Calculated properties

Calculations on a Zr–Sn defect pair (Zr(Si)–Sn(Si)) in alpha-quartz silica (charge +1, spin 1/2, about C1 symmetry, nucleus: Sn with 4 O at 1.90 to 2.01 Å, part of the defect, 2.01 Å from the atom with the most spin) with HSE06 (remark: the isotropic part lacks core polarization) yield a tin-119 hyperfine tensor eigenvalue with the smallest absolute value of 408 MHz, a ¹¹⁹Sn hyperfine A-tensor eigenvalue with the second-largest absolute value of 416 MHz and a largest-magnitude principal value of the ¹¹⁹Sn hyperfine tensor of 452 MHz.